Simulation summary

- SnK2GeCl6 in Pm: r2SCAN meta-GGA (remark: doubtful) hole effective mass m_h* harmonically averaged over directions 1.031 m_e